{"compound": "intermetallic Ag₅In₁₂Sn", "space_group": "I422", "method": "r2SCAN", "theoretical density [g cm⁻³]": 8.07, "formation energy ΔE_cp relative to the most competing phases [meV per atom]": 41, "atomisation energy per atom [eV/atom]": 2.59, "density of states at the Fermi energy [per eV per atom]": 0.35}
{"compound": "BiScCl6", "space_group": "P-31c", "method": "r2SCAN", "theoretical density [g cm⁻³]": 3.16, "formation energy ΔE_cp relative to the most competing phases [meV per atom]": 2, "atomisation energy per atom [eV/atom]": 3.56}
{"compound": "LiLa3Y3Al3Se14", "space_group": "P1", "system": "(1-11) surface", "method": "r2SCAN+rVV10", "specific surface energy [J/m²]": 0.79}
{"compound": "MgSb₂O", "space_group": "Pmna", "method": "r2SCAN", "total magnetic moment per atom [μ_B/atom]": 0.00}
{"compound": "AlBO3", "space_group": "Cc", "method": "r2SCAN, for one domain at 0 K", "magnitude of the longitudinal piezoelectric coefficient d_33 along c [pC/N]": 1.8}
{"compound": "Bi₂PbAl₉Sb₇Te", "space_group": "R3m", "method": "r2SCAN", "bulk modulus B [GPa]": 51}
{"compound": "CsCl-type nickel beryllide", "system": "start: PBEsol", "method": "G₀W₀@PBEsol", "excited-electron lifetime at 2 eV from one-shot GW on top of PBEsol [fs]": 5.9, "PBEsol+G₀W₀ inelastic mean free path (IMFP) of 2 eV electrons [nm]": 6.6, "PBEsol+G0W0 quasiparticle lifetime of holes 2 eV below the Fermi level [fs]": 5.8, "hole λ_inel (2 eV, G₀W₀ on PBEsol) [nm]": 1.2, "PBEsol+G₀W₀ inelastic mean free path (IMFP) of 5 eV electrons [nm]": 1.4}
{"compound": "indium aluminum antimonide (InAl₂Sb₃)", "space_group": "Cc", "method": "Boltzmann equation in r2SCAN+rVV10", "coherence fraction κ_C/(κ_P + κ_C) at 300 K from r2SCAN BTE calculations [%]": 1.00, "κ_ph anisotropy ratio (max/min, 300 K, r2SCAN-BTE)": 1.15, "κ_lat along the lowest-conductivity axis (T = 300 K, BTE, r²SCAN) [W/(m·K)]": 14.86, "⟨Γ/ω⟩ (phonon BTE, r2SCAN, 300 K) [%]": 0.40, "BTE-calculated mean phonon thermal conductivity κ_ph at 300 K using the r²SCAN functional [W/(m·K)]": 15.65}